DFT results

PBEsol on rescaled r2SCAN geometries predicts that cleavage fracture on a (111) plane decorated with Ir_Co substitutional defects in CoSi2 (No. 225) (fluorite prototype, 2.05 Ir/nm² or 1 per 4 primitive cells in the plane, uncharged cell, cleavage between planes with d = 1.53 Å, Si outermost on both fracture surfaces) (remark: not checked against measurements) has a change in the work of rigid separation from the pure host value, per iridium atom of -0.45 eV, a maximum traction under rigid separation (estimated at the r2SCAN peak-traction opening) of 27.7 GPa and a relative change in cohesive strength vs. the pure crystal (estimated at the r2SCAN peak-stress separation) of -5.1 %.